Calculations on Sn3SiGeC3 in P3m1 with PET-OMat-S (machine-learned potential) (remark: doubtful: the cell and its end members may not have kept one structure) yield a ΔH_mix relative to Sn₃SiGe₄ (P3m1) and Sn₃SiC₄ (P3m1) of -166.7 meV atom⁻¹.